rev-vdW-DF2 gives the reaction Hf(CH3O)(CH3)* → Hf(CH3O)* + CH3* on Hf/N-terminated HfN(100) a transition-state Hf–C bond length for the bond being broken of 3.87 Å, an abs(ν_imag) at the TS, rigid slab of 206 cm^-1, a transition-state net Bader charge of the adsorbate of -0.62 e and a ΔZPE‡ (forward) of -0.01 eV.